aqueous cleavage of the Ge-S bond of Ge(OH)3-SGeH3 (a cluster model of sulfur-passivated germanium) by water, associative route in pure H₂O, 3 explicit waters in addition to the reactants by ωB97M-V/SMD//B3LYP-D4 (remark: this method missed its lab check) -> contribution of the gas-phase electronic energy to Δ‡G at T = 25 °C 26.4 kJ mol⁻¹, implicit-solvent correction to the activation free energy at 25 °C -0.3 kJ mol⁻¹, ZPE correction to the activation free energy at 25 °C 12.1 kJ mol⁻¹, thermal enthalpy contribution to ΔG‡ at 25 °C -6.6 kJ mol⁻¹, activation entropy term −TΔS‡ at 25 °C 58.7 kJ mol⁻¹
the reaction Cu(iPr-amd)* → Cu(CH3CH(CH2)NC(CH3)NCH(CH3)CH3)* + H* on Al-terminated θ-CuAl2(001) precovered with 21.9 Cu per nm², 1.83 nm² cell, iPr-amd: N,N'-diisopropylacetamidinate by optB88-vdW//rev-vdW-DF2 (remark: the same calculation in rev-vdW-DF2 missed its lab check on clean surfaces' barriers; the surface itself rearranges; counts from the reactant's rearranged layer; the top may be too high, as its layer is in a higher form than the reactant's; the layer is metastable) -> TS energy vs. gas-phase reactant -3.12 eV